DFT results

With RPBE on rescaled r2SCAN geometries, we obtain for the bound N–vacancy pair, with the vacancy on the Os site, in OsAl (space group #221) (N adjacent to 2 Al and 3 Os, including the cost of creating the Os vacancy, relative to gas-phase N2 and pure osmium) (remark: not checked against measurements) an E_sol (no ZPE) of 2.18 eV and a solution energy including r2SCAN zero-point energy of 2.21 eV.

With r2SCAN on r2SCAN+rVV10 geometries, we obtain for one HF molecule in Si40O40N18C10H14 model of amorphous SiOCN with 11 at.% hydrogen (most stable site in a single supercell, center 1.73 Å from the nearest unperturbed host atom, shortest guest–host distance d(H–N) = 1.68 Å) (remark: not checked against measurements; the glass is a bond-switching model; for the intact gas, which may also react with the glass) a solution energy (relative to the free gas, negative if bound) of -0.51 eV.